Calculated properties

## methylated amorphous SiO2 (a model of SiOCH), with 2.8 Si-CH3 and 1.4 OH per nm², bis(ethylcyclopentadienyl)ruthenium adsorbed on a full inhibitor layer of butyltrihydroxysilane (bound by Si(nBu)(OH)3 → SiC4H11O3* + H*; 2.8 per nm²), less one molecule per cell,, 1.45 nm² cell
r²SCAN+rVV10 results
remark: one patch of a glass that a learned potential made; the slab may have a lower form
shortest distance from the molecule's C to the surface's H: 2.57 Å
height of the precursor's Ru above the undisturbed layer's top heavy atom: -0.5 Å
net Bader charge of the adsorbed molecule: 0.02 e